Calculated properties

According to rev-vdW-DF2, the decomposition of surface-bound CH₃CH(CH₃)NC(CH₃)O to surface-bound CH₃C(CH₃)NC(CH₃)O and hydrogen adatom on Cu(111) (remark: this method missed its lab check) has an activation barrier from the adsorbed reactant of 1.30 eV.
According to rev-vdW-DF2, cleavage of hydrogen from surface-bound SiH₃N(CH₃)₂, with SiH₂N(CH₃)₂ and H both staying adsorbed, on tetragonal WSi₂(112) terminated by silicon (remark: this method missed its lab check; the saddle has no imaginary mode on a rigid slab) has an activation barrier from the adsorbed reactant of 0.35 eV and an energy of the transition state relative to the gas-phase reactant of -0.96 eV.
According to optB88-vdW//rev-vdW-DF2, the reaction Ir(hfac)* → Ir* + hfac* on Ir(211) (hfac: hexafluoroacetylacetonate) (remark: the same calculation in rev-vdW-DF2 missed its lab check; the barrier may be too low, as DFT didn't follow the whole path) has an activation barrier from the adsorbed reactant of 0.63 eV.
According to rev-vdW-DF2, *CH₃NH → *CH₂NH + *H on the Al/Ir-terminated IrAl(110) facet (remark: this method missed its lab check) has an activation barrier from the adsorbed reactant of 0.63 eV.
At the rev-vdW-DF2 level, the elementary step Ti(HBr)(NH₂)* → Ti(NH₂)* + HBr* on TiN(100) with mixed N/Ti termination (remark: this method missed its lab check; freeing the products takes more than this barrier; a reactant or product has no intact minimum) shows an activation barrier from the adsorbed reactant of 0.48 eV.
According to r²SCAN+rVV10//rev-vdW-DF2, the reaction CH2NH2* → CHNH2* + H* on Co(0001) (remark: the same calculation in rev-vdW-DF2 missed its lab check) has an activation barrier from the adsorbed reactant of 0.71 eV.
At the r²SCAN+rVV10//rev-vdW-DF2 level, *C₂H₅ → *CH₃CH + *H on theta-CuAl₂(001) (Al-terminated) (remark: the same calculation in rev-vdW-DF2 missed its lab check) shows an activation barrier from the adsorbed reactant of 1.41 eV.
According to RPBE//rev-vdW-DF2, the reaction CpH* → (Cp)* + H* on Rh(111) precovered with 7.9 CO per nm² (slab cell with a surface area of 1.01 nm²) (remark: the reactant is unbound in this method, so this means little) has an activation barrier from the adsorbed reactant of 0.33 eV.